Simulation summary

| Formula | Space group | System | Theory | Remark | Result |
|---|---|---|---|---|---|
| ZnAuAgSiS4 | I-4, tetragonal | +1% biaxial strain in the (001) plane | GLLB-SC | doubtful | mh* (harmonic average over directions) 1.047 m0 |
| Sc2SbPO6 | R3m | - | HSE06 | doubtful | mh* (harmonic average over directions) 5.192 m0 |
| NaAlSe2 (sodium aluminum selenide) | I-42d, tetragonal | on the lattice of AgAlSe2 | mBEEF | - | mh* (harmonic average over directions) 1.868 m0 |
| NaLa2TaO6 (sodium lanthanum tantalum oxide) | P2_1/c, monoclinic | - | r²SCAN | doubtful | mh* (harmonic average over directions) 3.184 m0 |
| NaFeAlH6 (sodium iron aluminum hydride) | P312, trigonal | -1.5% biaxial strain in the (0001) plane | WC | - | mh* (harmonic average over directions) 6.121 m0 |
| VTl2SCl5 | I4mm, tetragonal | - | PBEsol | - | mh* (harmonic average over directions) 0.606 m0 |
| Al6AsP5 | Cm, monoclinic | -2% uniaxial strain along [001] | LAK | - | mh* (harmonic average over directions) 0.391 m0 |
| C16H10ZnN4O2 | P-1 | - | r²SCAN+D3(BJ) | - | mh* (harmonic average over directions) 2.291 m0 |
| Ca2BiNbO6 (calcium bismuth niobium oxide) | C2/m, monoclinic | -3% uniaxial strain along [010] | r²SCAN | - | mh* (harmonic average over directions) 0.541 m0; elastic strain energy 6.622 meV per atom; uniaxial stress (+ tensile, − compressive) -4.820 GPa |
| Cs2PdO2 | Immm | - | r²SCAN | - | mh* (harmonic average over directions) 1.521 m0 |
| Mg2MoO5 (magnesium molybdenum oxide) | Cmcm, orthorhombic | - | TASK | - | mh* (harmonic average over directions) 1.805 m0 |
| CsPo | Pbam, orthorhombic | +2% biaxial strain in the (001) plane | PBEsol | - | mh* (harmonic average over directions) 0.466 m0; elastic strain energy 1.754 meV per atom; average in-plane stress (σxx + σyy)/2 (tensile > 0) 0.339 GPa |
| GeHf4C4Sn | I-4, tetragonal | - | r²SCAN | - | mh* (harmonic average over directions) 1.334 m0 |
| silica | Ama2, orthorhombic | at 12 GPa | PBEsol | - | mh* (harmonic average over directions) 2.915 m0 |
| Rb3K2LiAs2 | R-3m | - | mBJ | doubtful | mh* (harmonic average over directions) 2.192 m0 |
| C4Br2F6Te | C2/c, monoclinic | at 4.5 GPa | vdW-DF2 | - | mh* (harmonic average over directions) 1.535 m0 |
| SiGe7 | P-4m2, tetragonal | at 3 GPa | PBEsol | doubtful: the gap is so narrow that the bands may be inverted | mh* (harmonic average over directions) 0.082 m0 |
| R-niobium pentoxide | - | - | r²SCAN+rVV10 | - | mh* (harmonic average over directions) 1.899 m0 |
| C26H26Br2N2Te3 | P-1, triclinic | - | HISS+SOC | doubtful | mh* (harmonic average over directions) 2.439 m0 |
| Al3Ga4P6As | R3m, rhombohedral | +1% biaxial strain in the (10-10) plane | PBEsol | - | mh* (harmonic average over directions) 0.317 m0; elastic strain energy 2.053 meV per atom; average in-plane stress (σxx + σyy)/2 (tensile > 0) 1.664 GPa |
| TaRbP2O8 | C2/m, monoclinic | - | PBEsol | doubtful | mh* (harmonic average over directions) 3.277 m0 |
| Sn3Ge3Cl16 | P1, triclinic | +4.5% uniaxial strain along [100] | r²SCAN+rVV10 | - | mh* (harmonic average over directions) 1.149 m0; elastic strain energy 4.111 meV per atom; uniaxial stress (+ tensile, − compressive) 1.033 GPa |
| CaBNO5 | P3_121, trigonal | - | LAK | - | mh* (harmonic average over directions) 1.470 m0 |
| palmierite-type Nb2Ba3O8 | - | - | r²SCAN | - | mh* (harmonic average over directions) 1.710 m0 |
| orthorhombic beryllium silicon nitride | - | +1.5% biaxial strain in the (001) plane, other dimensions held | rSCAN | - | mh* (harmonic average over directions) 0.730 m0 |
| C7H8P4Te | P2_1, monoclinic | - | rVV10 | - | mh* (harmonic average over directions) 0.905 m0 |
| SiNH6F | R3m | - | r²SCAN | doubtful | mh* (harmonic average over directions) 5.720 m0 |
| TiSHCl | R3m, rhombohedral | +1.6% biaxial strain in the (0001) plane, other dimensions held | LDA | - | mh* (harmonic average over directions) 1.391 m0; elastic strain energy 5.370 meV per atom; average in-plane stress (σxx + σyy)/2 (tensile > 0) 3.935 GPa |
| In2Ga3P5 | Cm | +2.4% uniaxial strain along [010] | r²SCAN | - | mh* (harmonic average over directions) 0.219 m0; elastic strain energy 4.568 meV per atom; uniaxial stress (+ tensile, − compressive) 2.746 GPa |
| NaLi2Rh3S6 | R-3 | +0.8% uniaxial strain along [0001] | GLLB-SC | - | mh* (harmonic average over directions) 1.455 m0 |
| Mg3BeS2Se2 | R3m, rhombohedral | -1.5% biaxial strain in the (10-10) plane | TASK | - | mh* (harmonic average over directions) 0.730 m0 |
| BaSrO4 (barium strontium oxide) | C2/m, monoclinic | at 12 GPa | rSCAN | - | mh* (harmonic average over directions) 2.456 m0 |